Q: What does HSE06 on r²SCAN geometries give for an H atom (neighbours Zn at 1.76 Å (which has 3 O), Zn at 1.78 Å (4 O); nearest O at 2.26 and 2.35 Å) with the most spin in its sphere at interstitial H (charge 0; as H on metal; nearest metals Zn at 1.8 Å, Zn at 1.8 Å, In at 2.7 Å, Ga at 2.9 Å and In at 3.1 Å) in a-InGaZnO4 at a low density of 4.75 g/cm³ (remark: a learned potential made the glass; the structure isn't a minimum in HSE06; this form is never the stable one in HSE06)?
A: The ¹H isotropic hyperfine coupling constant is 846 MHz, the smallest-magnitude principal value of the ¹H hyperfine tensor is 842 MHz, the principal ¹H hyperfine coupling constant of intermediate magnitude is 846 MHz and the ¹H hyperfine coupling tensor principal component (largest in magnitude) is 851 MHz.

Q: What does LAK on r²SCAN geometries give for an H that isn't a hydroxyl's at an O vacancy holding one H (charge 0; with one electron trapped on metals) in amorphous Ga2O3 (a-Ga2O3) (remark: not checked against measurements; a learned potential made the glass; such forms are almost never the stable ones; some sites may ionize in a larger cell)?
A: The isotropic part of the hydrogen-1 hyperfine tensor averaged over 23 sites is 68 MHz, the A_iso(¹H) (min. of 23 sites) is -59 MHz, the max. a_iso(¹H) over 23 sites is 303 MHz, the ¹H isotropic HFCC std. dev. (1σ, 23 sites) is 88 MHz, the isotropic ¹H hyperfine coupling (mean over the 7 sites where it's bonded to 1 Ga) is 110 MHz and the isotropic ¹H hyperfine coupling (mean over the 13 sites where it's bonded to 2 Ga) is 42 MHz.